Simulation summary

glassy InGaZnO4, O atom (neighbours Zn at 1.93 Å (which has 5 O), Zn at 1.99 Å (4 O), In at 2.09 Å (6 O), Zn at 2.33 Å (5 O)), defect-free, quenched sample 5, 1 eV broadening, energy scale calibrated to ZnO's measured peak; r2SCAN with a full core hole (remark: such values missed their lab check; a learned potential made the glass); oxygen K-edge photoabsorption onset (defined by σ reaching 0.25 Mb) 531.78 eV; O K-edge absorption centroid position in the 528–548 eV window 538.42 eV; location of the 1st of 3 maxima in the O K-edge absorption cross-section 534.7 eV; energy of the 2nd of 3 peaks in the O K-edge XANES 538.1 eV; O K-edge photoabsorption peak location (no. 3 of 3) 541.6 eV